Simulation summary

Task: estimate the r2SCAN on HSE06 geometries result for a pair made of a Mg-on-Zr substitution and an O monovacancy in monoclinic zirconium dioxide in P21/c, monoclinic (charge +1, spin 1/2, on the O site with 3 Zr at a mean 2.09 Å, about C1 symmetry, nucleus: Zr with 7 O at 2.09 to 2.34 Å, 3.9 Å from the atom with the most spin) (remark: this charge is never the stable one; the sign means little, as η is near 1).
Answer: ⁹¹Zr quadrupole coupling constant C_Q -32.1 MHz

Task: estimate the DD-PBE0 on HSE06 geometries result for a pair made of an Al-on-Hf substitution and a Si-on-Hf substitution in HZO in Pc, monoclinic (polar orthorhombic phase, Hf and Zr in alternate (001) planes, charge 0, spin 1/2, about C1 symmetry, nucleus: Zr with 7 O at 2.05 to 2.32 Å, 3.44 Å from the atom with the most spin) (remark: a lower, rearranged state exists).
Answer: ⁹¹Zr quadrupole coupling constant C_Q -22.7 MHz and Voronoi atomic spin population ρ -0.001 electrons

Task: estimate the r2SCAN on HSE06 geometries result for Al on Si's site next to N on O's site in ZrSiO4 in I41/amd (charge +3, spin 1/2, about C1 symmetry, nucleus: Zr with 8 O at 2.02 to 2.44 Å, 3.31 Å from the atom with the most spin).
Answer: ⁹¹Zr quadrupole coupling constant C_Q -36.2 MHz and Voronoi atomic spin population ρ 0.018 electrons

Task: estimate the r2SCAN on HSE06 geometries result for a pair made of a F-on-O substitution and a Zr-on-La substitution in hexagonal lanthana in P-3m1, trigonal (charge -1, spin 1/2, on the O site with 6 La at a mean 2.73 Å, about C1 symmetry, nucleus: Zr with 5 O at 2.05 to 2.20 Å, part of the defect, 4.22 Å from the atom with the most spin) (remark: the cell is far too small for this state).
Answer: ⁹¹Zr quadrupole coupling constant C_Q -71.8 MHz and Voronoi atomic spin population ρ 0.005 electrons

Q: What does PBEsol on HSE06 geometries give for a pair made of a Ga-on-Si substitution and a Zr-on-Si substitution in α-quartz silica in P3221, trigonal (charge 0, spin 1/2, about C1 symmetry, nucleus: Zr with 4 O at 1.90 to 2.05 Å, part of the defect, 2.05 Å from the atom with the most spin) (remark: HSE06, which gave the structure, may spread the hole too far)?
A: The ⁹¹Zr quadrupole coupling constant C_Q is 18.4 MHz and the Voronoi atomic spin population ρ is -0.005 electrons.